Task: estimate the transition-state theory on optB88-vdW//r²SCAN+rVV10 result for the reaction C4H9S* → C4H8 + S* + H* at a full inhibitor layer of butanethiol (bound by BuSH + F* → C4H9S* + HF; 4.2 per nm²) on fluorine-functionalized amorphous HfO<sub>2</sub> at a coverage of 6.7 F/nm² (1.19 nm² cell) (remark: r2SCAN+rVV10 missed its lab check on layers' densities and losses; one patch of a glass that a learned potential made; the slab has a lower form).
Answer: Arrhenius E<sub>a</sub> of the forward reaction at 250 °C 2.07 eV, base-10 logarithm of the forward rate constant in s⁻¹ at 250 °C -6.8, decadic logarithm of the reverse reaction rate constant, k in s⁻¹, at 250 °C 2.4, Arrhenius activation energy for product desorption into the gas phase at 250 °C 0.58 eV and decadic logarithm of the rate constant for release of the gaseous product from the surface in s⁻¹ at 250 °C 10.7